First-principles data

Q: What does PBE+D3 give for In4P2AsSb [Cm]?
A: The ΔHf is -0.19 eV/atom.

Q: What does PBE+D3(BJ) give for TeSe5 [C2] (C2-type order, 17% pairs of dissimilar atoms)?
A: The ΔHf is 0.01 eV/atom.

Q: What does r2SCAN give for RhCu3 [R-3m] (remark: doubtful: it includes the strain energy of another functional's geometry)?
A: The ΔHf is 0.04 eV/atom.

Q: What does PBE give for Mg3Cr6Pt5Cd [R3m]?
A: The ΔHf is 0.08 eV/atom.

Task: estimate the SevenNet-l3i5 (machine-learned potential) result for Cs2DyCuCl6 [Fm-3m].
Answer: ΔHf -1.85 eV/atom

Q: What does PW91 give for Cd5Zn5S2Se8 [Cm] (remark: doubtful: it includes the strain energy of another functional's geometry)?
A: The ΔHf is -0.66 eV/atom.

Q: What does PET-OMat-S (machine-learned potential) give for TaMoRu2Co2 [Imm2]?
A: The ΔHf is 0.00 eV/atom.

Task: estimate the rev-vdW-DF2 result for MoSeTe [P-6m2].
Answer: ΔHf -0.44 eV/atom